DFT results

compound; method; remark; result
melt-quenched amorphous AsSbTeSe (atomic ratio As:Sb:Te:Se = 25:25:25:25); r2SCAN with HSE06's shift; a learned potential made the glass; RI at 1550 nm 4.086
melt-quenched amorphous S-Te-Ge-As (34 at.% Te, 20 at.% Ge and 7 at.% As, balance S); r2SCAN+rVV10; a learned potential made the glass; "mass density (ρ) 4.089 g/cm^3; Young's modulus 18.0 GPa; mean coordination 2.50; mean nearest-neighbour bond distance 2.418 angstrom; formation energy relative to the pure elements -0.109 eV atom⁻¹"
amorphous Ge23In11Te39Se27; r2SCAN with HSE06's shift; a learned potential made the glass; RI at 1550 nm 3.472
melt-quenched amorphous Se-Sb-Ge-As (30 at.% Sb, 15 at.% Ge and 5 at.% As, balance Se); r2SCAN; a learned potential made the glass; static relative permittivity εr 19.0
amorphous Si61K30P9 oxide; r2SCAN; a learned potential made the glass; static relative permittivity εr 5.27
amorphous Sb43Se57; r2SCAN+rVV10; a learned potential made the glass; "mass density (ρ) 5.302 g/cm^3; Young's modulus 20.6 GPa; mean coordination 2.60; mean nearest-neighbour bond distance 2.669 angstrom; formation energy relative to the pure elements -0.176 eV atom⁻¹"
amorphous La50Ta42Zr8 oxide; r2SCAN with HSE06's shift; a learned potential made the glass; "computed Tauc optical gap 5.02 eV; RI at 633 nm 2.100"
melt-quenched amorphous aluminum silicon oxide (Si/(Al+Si) = 0.44); r2SCAN; a learned potential made the glass; energy of formation (E_form) -2.999 eV atom⁻¹
melt-quenched amorphous Si0.114C0.83N0.057:H (12 at.% H, 2.919 g/cc); r2SCAN+rVV10; a learned potential made the glass; "Young's modulus 425 GPa; mean coordination 3.66; mean nearest-neighbour bond distance 1.592 angstrom; formation energy relative to the pure elements 0.380 eV atom⁻¹; pressure (−Tr(σ)/3) 14 GPa"
melt-quenched amorphous zinc germanium oxide (Ge/(Zn+Ge) = 0.28); r2SCAN with HSE06's shift; a learned potential made the glass; RI at 633 nm 1.919
melt-quenched amorphous Te-Se-Si-Ge (30 at.% Se, 20 at.% Si and 5 at.% Ge, balance Te); r2SCAN with HSE06's shift; a learned potential made the glass; RI at 1550 nm 2.934
melt-quenched amorphous AlSiON (18.6 at.% Al, 18.6 at.% Si, 58.4 at.% O and 4.4 at.% N); r2SCAN+rVV10; a learned potential made the glass; "mass density (ρ) 2.736 g/cm^3; Young's modulus 114 GPa; average coordination number of the cations 4.19; mean nearest-neighbour bond distance 1.726 angstrom; formation energy relative to the pure elements -2.90 eV atom⁻¹"
melt-quenched amorphous Se-S-Te-As (40 at.% S, 10 at.% Te and 5 at.% As, balance Se); r2SCAN with HSE06's shift; a learned potential made the glass; RI at 1550 nm 2.670
melt-quenched amorphous silicon yttrium aluminum boron oxide (Y/(Si+Y+Al+B) = 0.26, Al/(Si+Y+Al+B) = 0.24, B/(Si+Y+Al+B) = 0.07); r2SCAN; a learned potential made the glass; static relative permittivity εr 8.32
melt-quenched amorphous HfLuON (31 at.% Hf, 5.9 at.% Lu, 47.3 at.% O and 15.8 at.% N); r2SCAN; a learned potential made the glass; static relative permittivity εr 22.6
melt-quenched amorphous silicon potassium sodium oxide (K/(Si+K+Na) = 0.26, Na/(Si+K+Na) = 0.24); r2SCAN+rVV10; a learned potential made the glass; "mass density (ρ) 2.359 g/cm^3; Young's modulus 38.3 GPa; average coordination number of the cations 4.82; mean nearest-neighbour bond distance 2.227 angstrom; formation energy relative to the pure elements -2.70 eV atom⁻¹"
melt-quenched amorphous S-As (29 at.% As, balance S); HSE06; a learned potential made the glass; computed gap without tail states 2.75 eV
melt-quenched amorphous SiBAlON (23.9 at.% Si, 13 at.% B, 5 at.% Al, 25 at.% O and 33.1 at.% N); r2SCAN+rVV10; a learned potential made the glass; "mass density (ρ) 2.583 g/cm^3; Young's modulus 153 GPa; average coordination number of the cations 3.72; mean nearest-neighbour bond distance 1.649 angstrom; formation energy relative to the pure elements -1.74 eV atom⁻¹"
melt-quenched amorphous magnesium silicon boron aluminum oxide (Si/(Mg+Si+B+Al) = 0.31, B/(Mg+Si+B+Al) = 0.19, Al/(Mg+Si+B+Al) = 0.12); r2SCAN+rVV10; a learned potential made the glass; "mass density (ρ) 2.656 g/cm^3; Young's modulus 85.6 GPa; average coordination number of the cations 4.17; mean nearest-neighbour bond distance 1.788 angstrom; formation energy relative to the pure elements -2.93 eV atom⁻¹"
melt-quenched amorphous Se-Ge-Sn (20 at.% Ge and 5 at.% Sn, balance Se); r2SCAN with HSE06's shift; "a learned potential made the glass; this method failed a lab check: Tauc gap, between like materials"; computed Tauc optical gap 1.68 eV
melt-quenched amorphous S-Te-Ge-Sn (38 at.% Te, 12 at.% Ge and 5 at.% Sn, balance S); r2SCAN with HSE06's shift; a learned potential made the glass; RI at 1550 nm 3.014
melt-quenched amorphous zirconium lead bismuth oxide (Pb/(Zr+Pb+Bi) = 0.24, Bi/(Zr+Pb+Bi) = 0.23); r2SCAN with HSE06's shift; a learned potential made the glass; "computed Tauc optical gap 3.42 eV; RI at 633 nm 2.248"
melt-quenched amorphous zinc germanium tungsten indium oxide (Ge/(Zn+Ge+W+In) = 0.3, W/(Zn+Ge+W+In) = 0.2, In/(Zn+Ge+W+In) = 0.09); r2SCAN+rVV10; a learned potential made the glass; "mass density (ρ) 5.609 g/cm^3; Young's modulus 65.9 GPa; average coordination number of the cations 4.63; mean nearest-neighbour bond distance 1.914 angstrom; formation energy relative to the pure elements -1.84 eV atom⁻¹"
melt-quenched amorphous Se-Sb (35 at.% Sb, balance Se); r2SCAN with HSE06's shift; "a learned potential made the glass; this method failed a lab check: Tauc gap, between like materials"; computed Tauc optical gap 1.35 eV
amorphous Si58Y37Al5 oxynitride with 44% N; r2SCAN; a learned potential made the glass; static relative permittivity εr 12.6
a-W-Pt-Ir (20 at.% Pt and 19 at.% Ir, balance W); r2SCAN; a learned potential made the glass; "mass density (ρ) 19.59 g/cm^3; mean coordination 12.2; mean nearest-neighbour bond distance 2.814 angstrom; formation energy relative to the pure elements 0.110 eV atom⁻¹"
melt-quenched amorphous zinc tungsten germanium magnesium oxide (W/(Zn+W+Ge+Mg) = 0.2, Ge/(Zn+W+Ge+Mg) = 0.08, Mg/(Zn+W+Ge+Mg) = 0.05); r2SCAN+rVV10; a learned potential made the glass; "mass density (ρ) 5.700 g/cm^3; Young's modulus 72.3 GPa; average coordination number of the cations 4.46; mean nearest-neighbour bond distance 1.937 angstrom; formation energy relative to the pure elements -1.87 eV atom⁻¹"
amorphous Ge23Si17Se60; r2SCAN with HSE06's shift; "a learned potential made the glass; this method failed a lab check: Tauc gap, between like materials"; computed Tauc optical gap 1.63 eV
melt-quenched amorphous Se-Sb-Te-Ag (25 at.% Sb, 20 at.% Te and 5 at.% Ag, balance Se); r2SCAN+rVV10; a learned potential made the glass; "mass density (ρ) 5.442 g/cm^3; Young's modulus 20.9 GPa; mean nearest-neighbour bond distance 2.678 angstrom; formation energy relative to the pure elements -0.0739 eV atom⁻¹"
melt-quenched amorphous silicon potassium boron sodium oxide (K/(Si+K+B+Na) = 0.3, B/(Si+K+B+Na) = 0.08, Na/(Si+K+B+Na) = 0.08); r2SCAN; a learned potential made the glass; static relative permittivity εr 5.58
amorphous B45Si30Ca25 oxide; r2SCAN with HSE06's shift; a learned potential made the glass; "computed Tauc optical gap 6.84 eV; RI at 633 nm 1.574"
melt-quenched amorphous As-Ge-Te-S (20 at.% Ge, 17 at.% Te and 15 at.% S, balance As); r2SCAN+rVV10; a learned potential made the glass; "mass density (ρ) 4.660 g/cm^3; Young's modulus 27.8 GPa; mean coordination 2.90; mean nearest-neighbour bond distance 2.483 angstrom; formation energy relative to the pure elements 0.0249 eV atom⁻¹"